Computed values

orthorhombic CoMgNi [Imma, orthorhombic] by DFT (r2SCAN) => shear modulus of elasticity 63 GPa, elastic modulus 162 GPa
orthorhombic CoN3Sr4 [Pmmm, orthorhombic] by DFT (r2SCAN) => magnetization M 0.0 Bohr magnetons per atom
rhombohedral scandium monoboride [R-3m, rhombohedral] by DFT (r2SCAN) => E_f -0.7 eV atom⁻¹
monoclinic NbSrTe5W [Pm, monoclinic] by DFT (r2SCAN) => magnetization M 0.0 Bohr magnetons per atom
rhombohedral Co3NiTa2 [R-3m, rhombohedral], (11-23) facet by DFT (r2SCAN) => specific surface energy 2.8 J/m²
trigonal As2NiO6 [P-31m, trigonal] by r2SCAN+U => bulk modulus K 175 GPa
monoclinic FKMnMoO4 [C2/c, monoclinic] by hybrid DFT (HSE06) => mean altermagnetic spin-splitting energy calculated with the HSE06 hybrid functional 0.074 eV
tetragonal O5Ta4 [P4_2/nmc, tetragonal] by DFT (r2SCAN) => shear modulus of elasticity 139 GPa, elastic modulus 356 GPa
orthorhombic BaGe2Y [Pmmn, orthorhombic] by DFT (r2SCAN) => E_f -0.8 eV atom⁻¹
V3PdSb3 [C2] by r2SCAN+rVV10 => magnetization M 0.1 Bohr magnetons per atom
rhombohedral Mg5Nb3O12 [R3c, rhombohedral], double counting: following, bands: r2scan, kelvin: 600 by r2SCAN+DMFT at 600 K, paramagnetic => paramagnetic DMFT band gap 0.0 eV, mass enhancement m*/m from DFT+DMFT 1.35, Sommerfeld constant per formula unit calculated within DMFT 29.9 mJ/(mol K²), maximum single-axis long-lived local moment of the paramagnetic phase from DMFT 0.28 Bohr magnetons, maximum instantaneous local moment along a single axis (DMFT) 1.38 Bohr magnetons
rhombohedral F12K2Rb2SiTi [R-3m, rhombohedral] by DFT (r2SCAN) => magnetization M 0.0 Bohr magnetons per atom
B2O2S [P-1] by DFT (r2SCAN) => atomic volume 15 A^3/atom
cubic BeMgSi [F-43m, cubic] by DFT (r2SCAN) => shear modulus of elasticity 60 GPa, elastic modulus 145 GPa
SbAs [Pbam] by r2SCAN+rVV10 => bulk modulus K 28 GPa
rhombohedral Ca3LiO6Os [R-3c, rhombohedral] by DFT (r2SCAN) => shear modulus of elasticity 62 GPa, elastic modulus 157 GPa
orthorhombic O4SrTi3 [Ccc2, orthorhombic] by r2SCAN+U => max. atomic moment 0.87 Bohr magnetons, net magnetization 0.00 T, energy change from FM to the most stable non-FM ordering -63 meV per magnetic atom
SrPtH3 [Pm-3m] by DFT (r2SCAN) => density 8.46 g/cm3, decomposition energy (negative if stable) 55 meV/atom, E_coh per atom 3.52 eV atom⁻¹, DOS at E_F 0.13 per eV per atom
half-Heusler AsCaLi by hybrid DFT (HSE06) => magnetization M 0.0 Bohr magnetons per atom
tetragonal F6NbZn [I4/m, tetragonal] by DFT (r2SCAN) => E_f -3.0 eV atom⁻¹
monoclinic Au3LaNi2Sb4 [Pc, monoclinic] by r2SCAN+rVV10 => magnetization M 0.0 Bohr magnetons per atom
PaTiN3 [Pnma], (121) surface by DFT (r2SCAN) => specific surface energy 1.5 J/m²
orthorhombic Co7Ga3La10 [Pmc2_1, orthorhombic] by DFT (r2SCAN) => bulk modulus K 49 GPa
GaAl2BN4 [P42/mmc] by DFT (r2SCAN) => density 3.52 g/cm3, decomposition energy (negative if stable) 219 meV/atom, E_coh per atom 5.53 eV atom⁻¹